Simulation summary

| crystal | symmetry | case | method | remark | result |
|---|---|---|---|---|---|
| Al3Ni | Pnma | r2SCAN structure, axes c < a < b | r²SCAN | - | ⟨v_F⟩ 7.57 ×10⁵ m/s |
| 4H-carborundum | P63mc | oxygen interstitial (O_{i}), in its lowest form at each charge | DD-r2SCAN | not checked against measurements | ΔV_rel (q = -2, E_F = E_V) 10.2 Å³; relaxation volume (charge state -2, electron reservoir at the CBM) 9.2 Å³; dΔE_f/dε for (001) in-plane biaxial strain (positive in tension), q = -2, ε_F = 0 at the VBM -185 meV/%; strain derivative of the defect formation energy under uniaxial tension along [100], charge state -2, Fermi level at the VBM -74 meV/% |
| HCl adsorbed on the (10-10) face of β-Si3N4 carrying 4.5 × 10¹⁴ cm⁻² NH2 and 4.5 × 10¹⁴ cm⁻² NH | - | coverage 0.76 per nm², intact | RPA+rSE@PBEsol//r2SCAN+rVV10 | not checked against measurements; at best metastable, as a reacted form is lower in r2SCAN+rVV10 | adsorption energy, defined as E(adsorbate/surface) − E(surface) − E(free adsorbate) -0.19 eV |
| Mg3Pt2Al | Fd-3m | r2SCAN structure | PBEsol + Boltzmann transport with a constant mean free path | the same calculation in r2SCAN missed its lab check | Hall carrier concentration n_H at 295 K (from the magnitude of the mean R_H) 8.23 ×10²² cm⁻³; carrier Hall mobility normalised to a mean free path of 1 nm at 295 K 0.421 cm2/V·s |
| reaction Ta((CH3)3CN)(CH3NCH2)(N(CH3)2)2* → Ta((CH3)3CN)(N(CH3)2)2* + CH3NCH2* on Si-terminated TaSi2(10-12) | - | - | harmonic transition-state theory on r2SCAN+rVV10//rev-vdW-DF2 | the same calculation in rev-vdW-DF2 missed its lab check on barriers | log₁₀ of the forward rate constant k_f (s⁻¹) at 200 °C 3.1; log₁₀ of the forward rate constant k_f (s⁻¹) at 300 °C 4.8; log₁₀ of the forward rate constant k_f (s⁻¹) at 400 °C 5.9; log10 of the reverse rate coefficient in s⁻¹ per surface site at 300 °C, for unit coverages of the reacting species -5.8 |
| H* on Cl-precovered, Si-terminated tetragonal MoSi2(112) (8.1 Cl/nm²) | - | 1.24 nm² cell | r2SCAN+rVV10//rev-vdW-DF2 | the same calculation in rev-vdW-DF2 missed its lab check on clean surfaces; the surface itself rearranges; the layer has a lower arrangement that the search missed; may include a further rebuilding of the surface | formation energy referenced to gas-phase H2 -0.29 eV; E_ads − E_ads(clean surface), positive if weaker 0.34 eV |
| amorphous 2:1:1 indium-gallium-zinc oxide | - | O atom (bonded to 2 In, 1 Ga and 1 Zn at 1.88 to 2.60 Å), defect-free, quenched sample 7 | r2SCAN with semicore states | such values missed their lab check; a learned potential made the glass; the sign means little, as η is near 1 | ¹⁷O QCC (C_Q) 2.53 MHz |
| Si(001)-(2×1) with spectator H adatoms and a single P atom in the closest equivalent top-layer site without a direct bond to the reaction site | - | reaction SiHCl3(g) → SiHCl2* + Cl* (dissociative adsorption) at the two atoms of one dimer (bare Si and bare Si), no H on P, 2.36 nm² cell | r2SCAN+rVV10 | not checked against measurements | adsorption energy before reaction, E(adsorbed) − E(separated) -0.38 eV; ΔE_rxn from the separated reactants to the product -2.42 eV |
| gas-phase oxidative addition Rh(C2H4)Cp + SiH2Cl2 → Rh(SiH2Cl)(C2H4)CpCl | - | - | ωB97X-D3(BJ) | - | Hirshfeld atomic charge q(Rh) in the product 0.33 e |
| bare TiN(100) | - | reaction Mo(PhEt)2 → C16H19Mo* + H* (by C-H scission, on the surface's metal atoms; Mo(PhEt)2 = bis(ethylbenzene)molybdenum), 1.16 nm² cell | r2SCAN+rVV10 | this method missed its lab check on barriers; a structure isn't fully relaxed; crowded by its periodic images | transition-state energy relative to the separated reactants -0.07 eV |
| gas-phase reaction AlCpI2 → AlCpI + I | - | - | r2SCAN+rVV10//PBE0-D3(BJ) | not checked against measurements | 298 K enthalpy of reaction 299.4 kJ/mol |
| the aqueous conversion of [Y(SO4)(H2O)7]⁺ (square antiprismatic, singlet, ligand bound by 1 sulfuryl O) to [Y(SO4)(H2O)6]⁺ (square antiprismatic, singlet, ligand bound by 2 sulfuryl O) | - | balanced by liquid water; ligand, in any protonation state: sulfate | LC-ωPBE-D3(BJ)/SMD//B3LYP-D4 with no outer waters | not checked against measurements | ΔG°(25 °C) -3.3 kJ/mol |
| the reaction MoO2Br2* + SiCl3* → MoO2Br* + SiBrCl3* on Si-terminated Mo3Si(110) | - | - | harmonic transition-state theory on rev-vdW-DF2 | this method missed its lab check on barriers | log10 of the forward rate constant in site⁻¹ s⁻¹ at 200 °C and unit coverages -1.4; log10 of the forward rate constant in site⁻¹ s⁻¹ at 300 °C and unit coverages 1.3; log10 of the forward rate constant in site⁻¹ s⁻¹ at 400 °C and unit coverages 3.2 |
| the Σ17 (410)[001] symmetric tilt grain boundary in diamond-cubic Si | - | - | r²SCAN | not checked against measurements | separation energy per unit area with respect to the crystal's relaxed free surfaces 2.44 J m-2; single-crystal cleavage work parallel to the boundary planes 3.12 J m-2 |
| half-Heusler LiInSn | - | r2SCAN structure | r2SCAN+SOC + Boltzmann transport with a constant mean free path | not checked against measurements; its Fermi surface is small, so slight doping could change this greatly | transverse orbital magnetoresistance ratio averaged over three axes for field times mean free path of 100 T nm 5.6 %; transverse orbital magnetoresistance ratio averaged over three axes for field times mean free path of 1000 T nm 260 %; longitudinal Lorentz-force magnetoresistance Δρ/ρ_0 (three-axis mean, B × mean free path = 100 T nm) 4.5 %; longitudinal Lorentz-force magnetoresistance Δρ/ρ_0 (three-axis mean, B × mean free path = 1000 T nm) 96 % |
| electron-induced loss of a singly charged fluorine cation from gas-phase POF3 leaving neutral POF2 and 2 free electrons | - | - | r2SCAN-D4//ωB97X-D3(BJ) | not checked against measurements | thermochemical threshold at 0 K 23.40 eV |
| Al(CH3)Br adsorbed on the Mo(110) surface | - | - | r2SCAN+rVV10//rev-vdW-DF2 | the same calculation in rev-vdW-DF2 missed its lab check; a bond is so stretched that an adsorbate may be little more than its pieces; some starts fell apart, so it may be short-lived | formation energy (reference phases: Al(s), HBr(g), CH4(g), H2(g)) -2.87 eV |
| anation of [Ru(H2O)6]³⁺ by CH3O3S⁻ in aqueous medium to yield [Ru(CH3O3S)(H2O)5]²⁺ and H2O | - | ligand, in any protonation state: methanesulfonate | ωB97M-V/SMD//B3LYP-D4 with no outer waters | this method missed its lab check; the method's mean absolute error on like measurements is 8.1 log units | log10 of the stability constant at 25 °C 6.3; standard Gibbs free energy change for the reaction at 25 °C -35.8 kJ/mol |
| N-doped 3C-SiC (F-43m) with 6.25% of the C sites substituted (3.0×10²¹ cm⁻³) | - | periodic array of neutral dopants, at the undoped r2SCAN lattice, no spin-orbit coupling | HSE06 on r2SCAN geometries | not checked against measurements | E_V(doped) − E_V(undoped) with the host cores aligned -0.143 eV; fraction of spectral weight preserved at the valence band edge 96 %; nitrogen character of the valence band edge 2.2 %; CBM shift upon doping, with host-core alignment -0.182 eV; CBM spectral weight 99 %; N character at the bottom of the conduction band 2.4 % |
| HfO2 | Pca21 | F on O's site, charge 0, spin 1/2, on the O site with 3 Hf at a mean 2.10 Å, about C1 symmetry, nucleus: Hf with 7 O at 2.06 to 2.25 Å, 3.16 Å from the atom with the most spin | DD-PBE0 on HSE06 geometries | this charge is never the stable one; the electron may be partly the host's own | site spin magnetisation (Voronoi-cell integration) 0.215 electrons |
| hydroxylated α-Al2O3(0001), with 15.3 bridging OH per nm² | - | band of the O-H stretch of OH bonded to two Al (the lower in wavenumber of 2 such; one mode per cell) at the reacting site after the step O-H* + O-HfCl3* → (O)2HfCl2* + HCl (earlier: HfCl4 binds at O-H and loses Cl as HCl), 1.4 nm² cell | rev-vdW-DF2 | not checked against measurements; the product may have lower forms | IR intensity per cell from the dynamic dipole normal to the surface 14 km/mol |
| beta-Ga2O3 | C2/m | Mg on Ga's site, charge 0, spin 1/2, on the Ga site with 6 O at a mean 2.00 Å, about C1 symmetry, nucleus: Mg with 6 O at 1.98 to 2.15 Å, part of the defect, 2.15 Å from the atom with the most spin | HSE06 | the isotropic part lacks core polarization | smallest-magnitude principal value of the ²⁵Mg hyperfine tensor 1.38 MHz; ²⁵Mg HFC principal component A_ii (middle in magnitude) 2.23 MHz; largest-magnitude principal value of the ²⁵Mg hyperfine tensor 2.24 MHz |
| amorphous In-Zn oxide (In:Zn = 2:1) | - | Zn atom (neighbours O at 1.90, 1.92 and 2.00 Å; H at 1.76 Å; nearest metal Zn at 3.13 Å; 1.76 Å from the defect) at an O vacancy holding one H (charge +1; as H on metal; the missing O was bonded to 3 In and 1 Zn; nearest metals Zn at 2.2 Å, In at 2.2 Å, In at 2.3 Å, In at 2.3 Å and Zn at 3.4 Å) | r²SCAN | such values missed their lab check; a learned potential made the glass; the sign means little, as η is near 1 | ⁶⁷Zn quadrupolar coupling constant C_Q 21.4 MHz; quadrupolar asymmetry 0.94 |
| aqueous reaction of water with the SiCN model cluster Si(NH2)3-N(CH3)SiH3 that breaks the Si–N bond | - | 3 further explicit waters, in pure water, associative path | ωB97M-V/SMD//B3LYP-D4 | this method missed its lab check | electronic energy ΔE of the third reaction intermediate (adduct) measured from the separated reactants -5.8 kJ/mol; ΔE_elec of TS4 (Si–N cleavage) vs. separated reactants 8.7 kJ/mol; ΔE_elec of the product complex vs. separated reactants -105.0 kJ/mol |